DFT results

1. Hf₃CN₂ (No. 71): r2SCAN compression modulus 269 GPa
2. ScAgIn (No. 189): r2SCAN compression modulus 82 GPa
3. Pa₃Al (No. 139): r2SCAN compression modulus 99 GPa
4. CsBaFe4As4 (Cmmm): r2SCAN compression modulus 49 GPa